Computed values

* Sc3CuZn2CdSi2 (Amm2): MS2 (remark: doubtful: it includes the strain energy of another functional's geometry) energy relative to the composition-weighted average of Sc3CuZn3Si2 and Sc3CuCd3Si2 in their P-62m forms 5.135 meV per atom